At the PBEsol level, WMoIrAl (space group F-43m) shows a single-crystal elastic constant C44 of 120.8 GPa, a Poisson's ratio from the Hill-averaged bulk and shear moduli of 0.313, a polycrystalline longitudinal elastic wave velocity v_l of 5.506 km s⁻¹, a v_t (polycrystal) of 2.871 km s⁻¹ and a Θ_D (elastic) of 390.6 K. At the PET-OMat-S (machine-learned potential) level, tetragonal TiNb2Pt (space group P4_2/mmc) shows a single-crystal elastic constant C44 of 61.26 GPa, a Poisson's ratio from the Hill-averaged bulk and shear moduli of 0.311, a polycrystalline longitudinal elastic wave velocity v_l of 5.240 km s⁻¹, a v_t (polycrystal) of 2.747 km s⁻¹ and a Θ_D (elastic) of 355.0 K.